Calculated properties

Formula & Case & Theory & Remark & Molecular adsorption energy (negative if bound) [eV] \\
\hline
amorphous SiO$_{2}$ surface bearing 4.1 OH groups per nm² & MoCl5 adsorbed on a full inhibitor layer of trimethoxy(phenyl)silane (bound by SiPh(OMe)3 + H* → SiC8H11O2* + CH4O; 2.1 per nm²), 1.45 nm² supercell & r2SCAN+rVV10 & not checked against measurements; one patch of a glass that a learned potential made; the slab has a lower form & -0.68 \\
clean (0001) facet of Ru & bis(ethylcyclopentadienyl)ruthenium adsorbed on a full inhibitor layer of benzenethiol (bound by PhSH → C6H5* + S* + ½ H2; 1.9 per nm²), less one molecule per cell,, 1.57 nm² supercell & rev-vdW-DF2//r2SCAN+rVV10 & not checked against measurements; the inhibitors move aside, over an unknown barrier & -1.32 \\
AlN(0001), with NH2 on three in four of the top Al atoms and NH3 on the rest & (benzene)(1,3-cyclohexadiene)ruthenium adsorbed, 1.00 nm² cell & r2SCAN+rVV10 & not checked against measurements; the polar slab has an unscreened field & -0.62 \\
bare Cu(111) & benzenethiol adsorbed, 0.88 nm² cell & optB88-vdW//r2SCAN+rVV10 & not checked against measurements & -0.97 \\